DFT results

At the r²SCAN+rVV10//rev-vdW-DF2 level, Rh(cyclo-CCHCHCHCH)* → Rh* + cyclo-CCHCHCHCH* on Rh(211) (remark: the same calculation in rev-vdW-DF2 missed its lab check; the slab's lower magnetic state isn't used) shows an activation energy (Ea) relative to the adsorbed reactant state of 0.97 eV. According to RPBE//rev-vdW-DF2, F-precovered Mo(110) (7.1 × 10¹⁴ F cm⁻²): H2* → 2 H* (slab cell with a surface area of 1.12 nm²) (remark: the layer rearranges into a higher form than its reference, and a lower one may exist; the saddle has no imaginary mode on a rigid slab; the saddle is mainly another motion than the bond's breaking; the reactant is unbound in this method, so this means little) has an activation energy (Ea) relative to the adsorbed reactant state of 0.17 eV. At the r²SCAN+rVV10//rev-vdW-DF2 level, the reaction dmbd* → CH3C(CH)C(CH2)CH3* + H* on Ru(10-11) (dmbd: 2,3-dimethylbutadiene) (remark: the same calculation in rev-vdW-DF2 missed its lab check) shows an activation energy (Ea) relative to the adsorbed reactant state of 0.27 eV and an ETS − E(gas-phase reactant) of -2.86 eV.